| formula | symmetry | case | method | remark | result |
|---|---|---|---|---|---|
| tetragonal Ta5Ru3(110) surface | #123 | film thickness 6.7 Å | HSE06 | - | electronic DOS in a window of about ±0.2 eV centered on the Fermi energy 0.588 states/eV per atom |
| Pt7Sn | Fm-3m | - | r2SCAN+SOC | - | electronic DOS in a window of about ±0.4 eV centered on the Fermi energy 0.911 states/eV per atom |
| Sr5S4Se | C2/m | (100) surface, 18.4 Å film | HSE06 | - | computed smallest valence-to-conduction band gap at the same k-point 1.637 eV |
| tetragonal Ni4Si | #87 | - | HSE06 | - | computed band gap 0.00 eV |
| cubic Pd7Al | #225 | - | r2SCAN+rVV10 | - | electronic DOS in a window of about ±0.4 eV centered on the Fermi energy 1.112 states/eV per atom |
| ZrVI6 | P-31m | neutral Ar interstitial, 24-atom cell | B1WC | not the ground state | computed largest spacing between adjacent energy levels near the Fermi level 1.327 eV; computed HOMO-LUMO energy gap ΔEHL 1.327 eV; net μ_spin per cell 9 μ_B; largest on-site spin moment 2.519 μ_B |
| Ta3W | - | thin (110)-oriented layer, t ≈ 9 Å, outermost W atoms replaced with Re | LDA | - | electronic DOS in a window of about ±0.2 eV centered on the Fermi energy 0.934 states/eV per atom |
| rhombohedral GeRhTe3 | #148 | two-dimensional (2D) nanosheet, 3-layer | rVV10 | - | ionization potential (IP) 4.89 eV |
| HfPdAs | P-62m | (10-10) surface, 17.2 Å film | r²SCAN | - | electronic DOS in a window of about ±0.2 eV centered on the Fermi energy 0.590 states/eV per atom |
| trigonal MgPb2SSe2 | #156 | neutral Pb_S center, 24-atom host supercell | r²SCAN | - | mean outward NN displacement Δr around the defect 0.147 angstrom; maximum displacement of a host atom from its unrelaxed position 0.321 angstrom |
| Mg4Cd2Y3Ag3 | Imm2 | - | PBEsol | - | longitudinal sound speed in the polycrystalline material 4.088 km/s; speed of sound (shear waves, polycrystal) 2.156 km/s; Debye temperature from elastic constants 260.1 K |
| Nb3Si2 | P4/mbm | (101) surface, 10.8 Å film | PBEsol | - | electronic DOS in a window of about ±0.2 eV centered on the Fermi energy 0.599 states/eV per atom |